DFT results

Task: estimate the rev-vdW-DF2 result for the dissociation of adsorbed CH3CH2OH into adsorbed CH3CHOH and H on C6H6-precovered Mo(110) (1.7 C6H6 per nm²) (1.75 nm² cell).
Answer: length of the breaking C-H bond in the transition state 1.48 angstrom, ν‡ (magnitude of the imaginary frequency, fixed slab) 1028 cm^-1, transition-state net Bader charge of the adsorbate -0.43 e and ZPE correction to the forward barrier -0.18 eV

Task: estimate the rev-vdW-DF2 result for the reaction Co(tmeda)Cl2* → Co(CH3N(CH2)CH2CH2N(CH3)CH3)Cl2* + H* on Co/Si-terminated CoSi(100) precovered with 14.1 Si per nm² (1.56 nm² cell, tmeda: tetramethylethylenediamine) (remark: the surface itself rearranges).
Answer: length of the breaking C-H bond in the transition state 2.02 angstrom, ν‡ (magnitude of the imaginary frequency, fixed slab) 127 cm^-1, transition-state net Bader charge of the adsorbate -1.04 e and ZPE correction to the forward barrier -0.19 eV